Simulation summary

bond scission of adsorbed Ru(CH2CHCH2)2 that gives Ru(CH2CHCH2)(CH2CCH2)* and H* on ruthenium (0001) by RPBE//rev-vdW-DF2 (remark: the barrier may be far too high, as the path may not begin at the reactant's lowest pose) → E_TS − E_IS, with the adsorbed reactant as initial state 0.46 eV
bond scission of adsorbed BF3 that gives BF2* and F* on molybdenum (111) by r2SCAN+rVV10//rev-vdW-DF2 (remark: the same calculation in rev-vdW-DF2 missed its lab check) → E_TS − E_IS, with the adsorbed reactant as initial state 0.38 eV, apparent activation barrier, referenced to the gas-phase reactant -1.08 eV